Measurements on CoSn2 (I4/mcm) find a = 6.361, c = 5.45 Å (tetragonal). Calculations on CoSn2 [I4/mcm] with r2SCAN yield a cell length a of 6.311 Å, a c of 5.427 Å, a theoretical density of 9.107 g/cc and an average distance from each atom to its closest neighbor of 2.714 Å. With mBEEF, we obtain for MgCdZnS3 [R3m] (-1% uniaxial strain along [11-20]) a computed VBM–CBM gap of 2.58 eV.